Simulation summary

1. SnTiZrS<sub>6</sub>, neutral vacancy on the tin sublattice (V<sub>Sn</sub>) in a sheet, 36-atom cell: LDA E<sub>vac</sub> − E<sub>VBM</sub> 6.46 eV
2. HfLi<sub>2</sub>Cl<sub>6</sub> [No. 148], isolated sheet, 1 layer: HISS E<sub>vac</sub> − E<sub>VBM</sub> 9.69 eV
3. GeSi<sub>2</sub> [No. 11], (010)-oriented surface, 7.8 Å film, hydrogen-capped: HISS E<sub>vac</sub> − E<sub>VBM</sub> 5.27 eV
4. SrAu2SiSe4 [I222], (100) surface, 9.8 Å film: r2SCAN+D4 E<sub>vac</sub> − E<sub>VBM</sub> 5.33 eV